Computed values

DFT (r2SCAN) run on BaSeO3 (P21/m) finished: volume = 17.5 Å³/atom
DFT (r2SCAN) run on PaSc3Na4Se8 (R-3m) finished: volume = 23.9 Å³/atom
DFT (r2SCAN) run on Zn4Au3Ba2Ge (P-4m2) finished: volume = 22.5 Å³/atom
DFT (r2SCAN) run on GaFe10B3 (Fm-3m) finished: volume = 10.8 Å³/atom